First-principles data

DFT (r2SCAN) predicts that an In atom (bonded to 5 O; to 6 O without the defect; 2.97 Å from the defect) at interstitial H (charge +1; as a hydroxyl; nearest metals In at 2.4 Å, In at 2.4 Å, In at 3.0 Å, Ga at 3.1 Å and Ga at 3.1 Å) in amorphous In-Ga oxide (In:Ga = 2:1) (remark: such values missed their lab check, which had only other elements; a learned potential made the glass; the sign means little, as η is near 1) has a QCC C_Q for In-115 of -345 MHz and an electric field gradient asymmetry parameter of 1.
hybrid DFT (HSE06) gives Nb_Zr in m-zirconium dioxide (charge 0, spin 1/2, about C1 symmetry, nucleus: Zr with 7 O at 2.04 to 2.28 Å, 3.32 Å from the atom with the most spin) (remark: hardly checked against measurements for such a metal; the isotropic part is numerically unsure by about 3 MHz; the isotropic part lacks core polarization) a zirconium-91 principal hyperfine coupling (smallest in magnitude) of -3.42 MHz, an intermediate-magnitude principal value of the ⁹¹Zr hyperfine tensor of -3.77 MHz and a ⁹¹Zr hyperfine interaction tensor eigenvalue of greatest magnitude of -4.82 MHz.
r²SCAN-D4/SMD//B3LYP-D4 gives the aqueous cleavage of the Mo-O bond of MoO2(OH)-OMoO2OH (a cluster model of MoO3) by HF (4 further explicit waters, etchant at 1 mol/L, a path on which the metal first binds the new group) (remark: this method missed its lab check; the metal has fewer neighbors than in many solids, so may react far more easily than its film; the metal may hold too few waters; ωB97M-V's barriers on metals are below measured ones; forms with a further bridge, which can be much lower, were left out) an overall free-energy barrier ΔG‡ (25 °C, largest climb from the reactants or any earlier minimum) of 40.6 kJ/mol and a log10 of the pseudo-first-order Eyring rate constant per bond in s⁻¹ at 25 °C and 1 mol/L etchant of 5.7.
RPBE//rev-vdW-DF2 predicts that the reaction Zr(CH3O)(MeCp)2(CH3)(g) + 11/4 [Al(CH3)2Cl]2(g) → ZrAl3(s) + 2/3 Al(CH3)3(g) + 11/6 AlCl3(g) + 11/3 cyclo[C(CH2)CHCHCHCH](g) + CO(g) + 25/2 H2(g) (remark: this method missed its lab check, putting depositions too far uphill) has a reaction energy without zero-point or thermal corrections of 15.47 eV, a thermodynamic driving force as ΔG of reaction at 200 °C, each gas at 1 bar of 3.91 eV, a thermodynamic driving force as ΔG of reaction at 300 °C, each gas at 1 bar of 2.02 eV and a thermodynamic driving force as ΔG of reaction at 400 °C, each gas at 1 bar of 0.12 eV.
RPBE predicts that Mn_Si substitutional defect at the coincidence-site interface of tetragonal-phase WSi2(110) and Ti-terminated TiN(111) (interfacial solute density of one atom per 0.71 nm², 4:9 surface cells in coincidence at 0.2°, TiN side strained by 1.2% and 0.4%) (remark: the same calculation in r2SCAN missed its lab check; an idealized interface, with no sites tried inside the TiN; the conductor would break within itself first) has a Rice-Wang change in work of separation per solute atom, solute on the TiN fracture surface (negative if embrittling) of 1.02 eV.
r²SCAN+rVV10 predicts that the reaction PCl3(g) → PCl2* + Cl* (dissociative adsorption) at the two atoms of one dimer (bare Si and bare Si) on otherwise saturated H/Si(001)-(2×1) surface (2.36 nm² supercell) has a ZPE correction to the pre-reaction adsorption energy of 0.04 eV and a zero-point correction to the reaction energy from the separated reactants to the product of 0.04 eV.
r²SCAN+rVV10 with HSE06 band edges predicts that Fe on Bi's site in rhombohedral Bi2Se3 (space group R-3m) (in the growth that favours it most, with chemical potentials relative to the elements of -0.64 eV for Fe and -0.81 eV for Bi) (remark: not checked against measurements) has a defect formation energy at the valence band maximum (q = +2) of 1.00 eV, a defect formation energy at the valence band maximum (q = +1) of 0.80 eV, a defect formation energy at the valence band maximum (q = 0) of 0.56 eV, a defect formation energy at the valence band maximum (q = -1) of 1.18 eV and a defect formation energy with E_F halfway between the VBM and CBM of 0.56 eV.
r²SCAN+rVV10 predicts that Ce-alloyed polar Pca2₁ Hf0.5Zr0.5O2 with Ce on 12.5% of cation sites (on a (001) polar-phase template at 0% epitaxial strain, in its own energetically favored orientation, one Hf14Zr14Ce4O64 quasirandom configuration) (remark: not checked against measurements) has a shortest pseudocubic lattice parameter of 5.093 angstrom, an intermediate pseudocubic lattice constant of 5.123 angstrom and a longest pseudocubic lattice constant of 5.289 angstrom.
DD-PBE0 on HSE06 geometries gives Al on Sn's site next to Al on Sn's site in rutile SnO2 (space group P42/mnm) (charge -1, spin 1/2, about Cs symmetry, nucleus: Sn with 6 O at 2.05 to 2.10 Å, 4.69 Å from the atom with the most spin, mean of 2 alike) (remark: the isotropic part lacks core polarization) a Fermi contact term of the ¹¹⁹Sn hyperfine interaction of 12.2 MHz and an anisotropic ¹¹⁹Sn hyperfine coupling constant b (A∥ = a + 2b) of -1.19 MHz.
LAK on r²SCAN geometries gives a Ga atom (neighbours O at 1.86, 1.88 and 1.92 Å; H at 1.54 Å; nearest metal Ga at 3.16 Å; 1.54 Å from the defect) at an O vacancy holding one H (charge -1; as H on metal; the missing O was bonded to 1 In and 2 Ga; nearest metals Ga at 1.7 Å, In at 1.9 Å, Ga at 2.1 Å, Ga at 3.1 Å and Ga at 3.6 Å) in amorphous In-Ga mixed oxide with a molar In-to-Ga ratio of 1:5 (remark: such values missed their lab check; a learned potential made the glass; metals trap two of the electrons, and in HSE06 such forms are almost never as stable as charge +1) a ⁷¹Ga C_Q of -23.2 MHz and an electric field gradient asymmetry parameter of 0.52.
rev-vdW-DF2 predicts that ZrF2 adsorbed at the Si-terminated ZrSi2(021) surface, indexed with c < a < b has a sum of net atomic Bader charges over the adsorbate of 0.45 e, a work-function difference between the surface with and without the adsorbate, one adsorbate per 0.92 nm² of 0.16 eV and a highest harmonic vibrational frequency of the adsorbate of 625 1/cm.
TASK gives an O vacancy near the interface of Al2O3 on GaN(0001) (1.1 Å into the amorphous Al2O3 from interface 2, the N face, (000-1), of GaN against Al2O3) (remark: one site in one model; one charge is only metastable; the defect moves or rebonds away from this site; the same calculation in HSE06 missed its lab check) a 0/-1 trap level above the GaN valence band edge of 3.39 eV and a -1/-2 trap level above the GaN valence band edge of 3.79 eV.
DFT (r2SCAN) gives an O atom (bonded to 3 Al at 1.84 to 2.27 Å and 1 Pt at 2.12 Å; 2.5 Å into the amorphous Al2O3 from the electrode's outer plane) in a stack of amorphous Al2O3 between Pt(111) electrodes (remark: one small model of the interface) a ground-state Bader charge of O of -1.44 e and a number of electrons gained by the core-ionized atom in bands within ~1 eV of E_F of -0.02.
r²SCAN ΔSCF gives a Zn atom (neighbours O at 1.93, 1.98, 2.07 and 2.08 Å; nearest metal Zn at 2.81 Å) in amorphous Ga-Zn oxide (Ga:Zn = 1:2) (defect-free, quenched sample 6) (remark: not checked against measurements; a learned potential made the glass) a Zn 2p binding energy relative to the average for zinc in the defect-free film of 0.56 eV.
harmonic transition-state theory on r²SCAN+rVV10//rev-vdW-DF2 gives the reaction Ir(CH2CHCH2)(CO)3* + H* → Ir(CO)3* + CH3CHCH2* on Si-terminated IrSi(011) (axes b < a < c) (remark: the same calculation in rev-vdW-DF2 missed its lab check on barriers; a lower path, on which other bonds change too, may exist; a much lower path may exist) a lg(k_f/s⁻¹) at 200 °C, site-normalised, unit coverages of -1.8, a lg(k_f/s⁻¹) at 300 °C, site-normalised, unit coverages of 1.2, a lg(k_f/s⁻¹) at 400 °C, site-normalised, unit coverages of 3.3 and a log10 of the reverse reaction rate per site in s⁻¹ at unit coverages and 300 °C of -5.8.
LAK on r²SCAN geometries gives an O atom (bonded to 1 Ga and 2 Zn; 2.69 Å from the defect) at an O vacancy holding two H (charge 0; as two H on metals; the missing O was bonded to 2 Ga and 1 Zn; nearest metals Ga at 1.7 Å, Ga at 2.0 Å, Zn at 2.4 Å, Zn at 3.0 Å and Zn at 3.3 Å) in amorphous Ga-Zn mixed oxide with a molar Ga-to-Zn ratio of 1:1 (remark: such values missed their lab check; a learned potential made the glass) a NQCC C_Q for ¹⁷O of 4.85 MHz.